Simulation summary

At the optB86b-vdW level, a CuIrS2(11-20) slab (No. 166) (7.1 Å film) shows a calculated smallest direct gap of 0.311 eV.